{"compound": "Ag₂Au₅ (113̄)", "space_group": "C2/c", "method": "r²SCAN", "work function [eV]": 4.84}